DFT results

Compound	Symmetry	System	Method	Remark	Result
Ti at the coincidence boundary between Mo (001) and TiN (001)	-	solute in place of Mo, 1.2 Å away from the interface plane, areal density one solute per 0.79 nm², 8:9 cell matching, rotation angle 45°, TiN in-plane strains of -0.7% and -0.7%	DFT-r2SCAN	not checked against measurements; an idealized interface, with no sites tried inside the TiN	solute binding energy relative to a substitutional site in bulk Mo, negative if bound -0.01 eV
the aqueous cleavage of the Si-O bond of Si(OH)3-OH by H3PO4	-	2 further explicit waters, etchant at 1 mol/L, associative path	r2SCAN-D4/SMD//B3LYP-D4	this method missed its lab check; the change with temperature is unreliable	log10 of the per-bond transition state theory rate in s⁻¹ at 80 °C in 1 M etchant 4.6; log10 of the per-bond transition state theory rate in s⁻¹ at 160 °C in 1 M etchant 4.2
NiSi2	Fm-3m	Mo migration by the interstitial mechanism	PBEsol on r2SCAN geometries	not checked against measurements; a lower path may be missing	migration barrier in all three dimensions 5.45 eV; transition-state solution energy of Mo, highest saddle, vs. elemental bulk Mo 5.42 eV
tetragonal SrTiO3	I4/mcm	Cd on Ti's site, net spin 1 μB at charge -1 and 0 μB at charge -2	DFT-r2SCAN	one charge is never the lowest (negative U); one charge would lose its carrier to a band; depends on the cell's size; may include a distortion of the host itself	ΔQ (-1/-2) 1.38 amu^½ Å; maximum displacement of any atom between the q = -1 and q = -2 geometries 0.07 Å
theta-alumina	C2/m, monoclinic	Ga$_{\mathrm{Al}}$–H$_{\mathrm{i}}$ pair, charge -1, C1 symmetry, local vibrational mode: the highest of 3, an asymmetric Al-H-Al stretch	PBEsol at r2SCAN's lattice	-	harmonic frequency 1985 cm-1
amorphous oxide with a metal composition of In:Ga:Zn = 3:2:1	-	O atom (neighbours Ga at 1.87 Å (which has 4 O), In at 2.18 Å (6 O), In at 2.28 Å (6 O), In at 2.31 Å (6 O)), melt-quench model no. 5, without defects, 1 eV smearing, energy calibration from the experimental ZnO peak position	LAK with a full core hole on r2SCAN geometries	not checked against measurements; a learned potential made the glass	σ$_{peak}$ (O K-edge absorption, 1st of 2 peaks) 1.24 Mb; σ$_{abs}$ at O K-edge peak 2 of 2 0.82 Mb
a-InZnO (In:Zn = 1:2)	-	Zn atom (neighbours O at 1.87, 1.90, 2.02 and 2.23 Å; nearest metal Zn at 2.86 Å; 2.55 Å from the defect) at an O vacancy (charge +2; the missing O was bonded to 1 In and 3 Zn; nearest metals Zn at 1.8 Å, In at 2.5 Å, Zn at 2.5 Å, Zn at 2.6 Å and In at 3.3 Å)	DFT-r2SCAN	not checked against measurements; a learned potential made the glass; includes a lasting rearrangement of the glass; without the cell's charged background, about 0.2 eV higher per unit of positive charge; with the core hole its sign may differ	initial-state ΔBE(Zn 1s) vs. the Zn mean in the defect-free film 0.55 eV; Zn 1s binding energy shift in the initial-state approximation, relative to the same atom without the defect 0.66 eV
TS for inward diffusion of N into Si-terminated tetragonal WSi$_2$(112)	-	4.8×10¹⁴ N atoms/cm² adlayer (4 per cell), weakest-bound atom, others on the surface, between most stable sites at ≤ 2.15 Å and 2.15–4.3 Å depth	rev-vdW-DF2	-	greatest distance moved by a host atom under the combined influence of the cell's N atoms 0.33 Å; substrate distortion energy E$_{dist}$ per cell from all nitrogen atoms combined 2.17 eV
TiN/o-Hf$_{0.5}$Zr$_{0.5}$O$_2$/TiN stack in short circuit ((001)-oriented Pca2_1 film, Ti-terminated (111) electrodes)	-	8 cation planes thick, ordered alloy, rock-salt TiN strained to fit the film, abrupt single-domain model, polarization counted from cubic fluorite, with Y in place of all the outermost cations and 1/2 O removed for each outermost cation at its top interface, at the top electrode	r2SCAN+rVV10	this method missed its lab check; includes any change in the interface's bonding	n-type SBH difference between polarization states (away from minus toward the electrode) 1.33 eV; effective screening length 0.137 Å
monoclinic zirconia	P2$_1$/c, monoclinic	Mg$_{\mathrm{Zr}}$–Ta$_{\mathrm{Zr}}$ pair, charge -1, atom: O with 1 Ta at 1.99 Å, 1 Zr at 2.06 Å and 1 Mg at 2.12 Å, 2.0 Å from the defect	r2SCAN ΔSCF	such values missed their lab check	oxygen 1s core-electron binding energy minus its value at the same site in the defect-free lattice -0.26 eV; O 1s BE shift referenced to the mean over O sites in the pristine host -0.49 eV; initial-state term of ΔE$_B$(O 1s) (defective minus perfect crystal, same site) -0.27 eV; final-state relaxation contribution to the O 1s BE shift from the perfect-lattice value at the same site 0.01 eV
surface reaction Co(CH$_2$CHCH$_2$)(CO)$_3$* → Co(CH$_2$CHCH)(CO)$_3$* + H* on silicon-terminated CoSi$_2$(111) precovered with 6.1 CH$_2$CHCH$_2$/nm²	-	surface cell area 1.49 nm²	harmonic transition-state theory on RPBE//rev-vdW-DF2	the surface itself rearranges; may be too fast, as any rise to the separated fragments isn't counted	log10 of the reactive sticking probability at 300 °C, assuming no blocking by the layer -38.8
germanium (111), monolayer hydrogen-terminated (one H per top Ge atom), after 0.8 H per nm² are replaced by fluorine	-	1.25 nm² surface cell	r2SCAN+rVV10	this method missed its lab check on level shifts	change in vacuum level on surface modification, aligned to the potential in the slab interior 0.31 eV
Co at the Σ7 (321)[-111] symmetric tilt grain boundary in fcc Cu	-	substituting for Cu, 1.05 solute atoms per nm²	r2SCAN + Landauer transport	this method missed its lab check on pure metals' clean boundaries; the solute hardly binds there; the solute's site lies off the boundary plane; the functionals differ widely on the added resistance; what a magnetic solute adds depends strongly on the functional; may not be converged	spin-up specific resistance 0.326 fΩ m²; specific resistance for spin-down electrons 0.418 fΩ m²
InGaZnO$_4$ (IGZO)	P2/m, monoclinic	Mg$_{\mathrm{Zn}}$–N$_{\mathrm{O}}$ pair, cation-ordered model, O sublattice site surrounded by 2 Ga + 2 Zn at 1.99 Å on average, spin moment 2 μB at charge +3 and 1 μB at charge +2, higher-energy local minimum at charge +3	HSE06 + one-dimensional multiphonon theory	one charge is never the lowest (negative U); the pair isn't bound at some charges; the repulsion is overstated; such values missed their lab check badly, and real capture can be far faster	direct multiphonon hole capture cross-section at 300 K, charge state +2 5.3e-24 cm²; direct multiphonon hole capture cross-section at 450 K, charge state +2 5.8e-23 cm²; direct multiphonon hole capture coefficient at 300 K for the defect in charge state +2 4.3e-17 cm³/s; activation energy of the hole capture cross section near 300 K for charge state +2 0.17 eV
the reaction Ni(iPr-amd)2* → Ni(iPr-amd)* + iPr-amd* on Ni/Si-terminated NiSi(111) precovered with 2.6 Si per nm²	-	1.54 nm² cell, iPr-amd: N,N'-diisopropylacetamidinate	harmonic transition-state theory on rev-vdW-DF2	this method missed its lab check on clean surfaces' barriers; the path may rise further; only an estimate, as no saddle converged; may be too fast, as any rise to the separated fragments isn't counted	base-10 logarithm of the reactive sticking coefficient at 300 °C 0.0
SiH$_2$Cl$_2$* → SiHCl$_2$* + H* on the Ni-terminated (100) surface of δ-Ni$_2$Si (b < a < c setting) with 5.7 CO/nm² preadsorbed	-	surface cell area 1.05 nm²	r2SCAN+rVV10//rev-vdW-DF2	not checked against measurements; the layer rearranges into a higher form than its reference, and a lower one may exist; an adsorbed state may be short-lived	reaction energy for separately adsorbed reactants and products -0.04 eV
bare (111)-oriented platinum surface	-	C atom (in C2H5Ga; bonded to 3 H and C) of reacted GaEt3 (split into C2H5Ga (on Pt) and 2 × C2H5 (on Pt)), coverage 0.94 × 10¹⁴ cm⁻²	r2SCAN+rVV10	other products may be lower	C-H bond distance 1.09 Å; d(C–C) 1.53 Å; vertical distance above the highest heavy atom of the adsorbate-free surface 4.1 Å
Si0.5Ge0.5(100)-(2×1), with one H on each dimer atom, after adsorbing 2.4 HCl per nm²	-	reaction HCl(g) → HCl(surface, split or whole), 1.23 nm² cell	HSE06//r2SCAN+rVV10	r2SCAN+rVV10 missed its lab check on metals; a rebuilt layer, which a real surface needn't reach; one random arrangement of the alloy	mean reaction energy between zero coverage and this coverage -0.75 eV; mean reaction energy between 1.6 nm⁻² and this coverage -0.89 eV
a-InGaO (In:Ga = 2:1)	-	O atom (bonded to 3 In; 3.76 Å from the defect) at an O vacancy (charge +2; the missing O was bonded to 2 In and 1 Ga; nearest metals Ga at 2.0 Å, In at 2.3 Å, In at 2.6 Å, Ga at 2.9 Å and Ga at 3.7 Å)	DFT-r2SCAN	such values missed their lab check; a learned potential made the glass	¹⁷O C_Q 6.22 MHz; η$_Q$ 0.31
Si-rich a-SiN:H with 13 at.% H (Si$_{52}$N$_{56}$H$_{16}$ model)	-	reaction Si-Si + H2 → Si-H + H-Si of one molecule with one Si-Si bond, at one 2.26 Å bond picked for a low transition state, with the attacked Si bonded to 3 N and 1 Si, and the leaving Si to 3 N and 1 Si at angles of 96°, 109° and 122° to the bond, with the molecule beside it, before it reacts	r2SCAN+rVV10	the glass is a bond-switching model	net Bader charge of the silicon atom under attack 2.60 e; Bader charge of the leaving silicon 2.04 e; net atomic charge of the molecule's attacking H from Bader analysis 0.00 e; Bader charge q(H) of the transferred atom -0.01 e
F-43m BP with [Te_P] = 2.7×10²¹ cm⁻³ (6.25% of P sites)	-	periodic charge-neutral doping, pristine r2SCAN lattice constants, SOC not included	HSE06 on r2SCAN geometries	not checked against measurements	Fermi energy measured from the bottom of the conduction band 0.489 eV
freestanding GaN thin film with (10$\bar{1}$0) orientation and 6 cation layers derived from the wurtzite structure (P63mc)	-	2×1 cell with bare faces: 1 In substituted for Ga, 33 Å² cell, dopant layer = 2nd cation layer from the surface	r2SCAN on r2SCAN+rVV10 geometries	the same calculation in r2SCAN+rVV10 missed its lab check	segregation energy of In from the film's middle, negative if favorable -0.084 eV per In
I transfer from adsorbed SiF$_2$I$_2$ to the Si/Ti-terminated C54-TiSi$_2$(131) surface (unit cell with a < b < c) to give SiF$_2$I* and I*	-	-	harmonic transition-state theory on r2SCAN+rVV10//rev-vdW-DF2	the same calculation in rev-vdW-DF2 missed its lab check on barriers; it probably has a faster way to split; no saddle, as the path falls straight to the products; a reactant or product has no intact minimum	log₁₀(k_−1/s⁻¹), reverse step, per site with θ = 1 for each reacting adsorbate, T = 300 °C 0.5
zinc-blende CdTe	F-43m	Sb on Cd's site, net spin 0 μB at charge +1 and 1 μB at charge 0	DD-r2SCAN	one vibration describes it poorly; from an extrapolated curve; such values missed their lab check	Huang–Rhys S of the final charge state 0 after a vertical transition at the geometry of charge state +1 120
α-cristobalite SiO$_2$(101) with a single-silanol density of 4.9 nm⁻²	-	band of the antisymmetric Ta-O stretch of OH bonded to Ta (mixed with the bend of OH bonded to Ta; one mode per cell) at the reacting site before the step Ta-O-H* + HfCl4 → Ta-O-HfCl3* + HCl (earlier: TaCl5 binds at O-H and loses Cl as HCl, then H2O replaces the grafted group's Cl with OH, releasing HCl (four times)), cell area 1.6 nm²	r2SCAN+rVV10	-	average length of the stretching bonds 1.982 Å; axial component of the bond's Cartesian interatomic force constant 14.2 eV/Å²; relative contribution of the named vibration to the band 53 %
interstitial O near the interface of SiO2 on Si3N4	-	1.5 Å into the amorphous Si3N4 from interface 2, bonded to 3 Si at charge +2, bonded to 2 Si at charge -2	DFT-HSE06	one site in one model; the glass itself may hold the carrier; includes a wider rearrangement of the stack; the defect moves or rebonds away from this site; this method missed its lab check	ε(+1/0) − E$_{VBM}$, a-Si$_3$N$_4$ 0.27 eV; trap depth below the conduction band of amorphous Si$_3$N$_4$, +1/0 transition 4.17 eV; ε(+1/0) − E$_{VBM}$, a-SiO$_2$ 2.60 eV; trap depth below the conduction band of amorphous SiO$_2$, +1/0 transition 4.87 eV
amorphous In$_2$O$_3$ (a-In$_2$O$_3$)	-	O atom (bonded to 4 In; 3.35 Å from the defect) at an O vacancy holding two H (charge 0; as two H on metals; the missing O was bonded to 4 In; nearest metals In at 2.1 Å, In at 2.2 Å, In at 2.4 Å, In at 2.9 Å and In at 3.9 Å)	HSE06 on r2SCAN geometries	such values missed their lab check; a learned potential made the glass; the sign means little, as η is near 1	¹⁷O C_Q 2.38 MHz
HfZrO4	Pc	C on O's site next to interstitial H, on the O site with 2 Hf + 2 Zr neighbours at a mean 2.19 Å, net spin 1 μB at charge 0 and 0 μB at charge -1, in a metastable form at charge 0	r2SCAN + one-dimensional multiphonon theory with HSE06 coupling	one charge is never the lowest (negative U); such values missed their lab check badly, and real capture can be far faster	electron-capture cross section of the 0 charge state at 300 K, direct multiphonon process 1.3e-21 cm²
(110) MgF$_2$	-	ligand transfer F* + SOCl2 → Cl* + SOFCl, which hands Cl to a top Mg atom (originally bonded to 5 F), 1.58 nm² surface cell	rev-vdW-DF2//r2SCAN+rVV10	not checked against measurements	pre-reaction adsorption energy, negative for a bound state -0.93 eV; reaction energy from the separated reactants to the adsorbed products, before desorption 0.12 eV; net reaction energy including product desorption, relative to the separated reactants, for the lowest-energy surface form found 0.92 eV
hexagonal lanthanum oxide	P$\bar{3}$m1, trigonal	Hf$_{\mathrm{La}}$–H$_{\mathrm{i}}$ pair, charge -1, spin 1/2, about Cs symmetry, nucleus: La with 7 O at 2.33 to 2.76 Å, 4.07 Å from the atom with the most spin, mean of 2 alike	DFT-HSE06	hardly checked against measurements for such a metal; a lower, rearranged state exists; the cell is far too small for this state; the orbital term is left out, and may be large; the isotropic part lacks core polarization	isotropic HFCC for lanthanum-139 11.9 MHz; anisotropic ¹³⁹La hyperfine coupling constant b (A∥ = a + 2b) 0.26 MHz
the reaction CH3CH2OH* → CH3CH2O* + H* on Mo(110) precovered with 10.7 CO per nm²	-	1.12 nm² cell	harmonic transition-state theory on RPBE//rev-vdW-DF2	any barrier to entering the layer is left out	log10 of the reactive sticking probability at 300 °C, assuming no blocking by the layer -18.8
InN (0001) surface, 2×2, In adatoms, otherwise adsorbate-free	-	reaction Si2H6(g) → SiH3* + SiH3* (dissociative adsorption; SiH3 goes to the In adatom and SiH3 to the In rest atom) at an adatom and the nearest rest atom (bare In and bare In), 1.30 nm² surface cell	RPBE//r2SCAN+rVV10	r2SCAN+rVV10 missed its lab check on barriers; a lower path may exist; its electronic state is in doubt	transition state energy with respect to the isolated reactants 1.06 eV; barrier for the reverse reaction 1.25 eV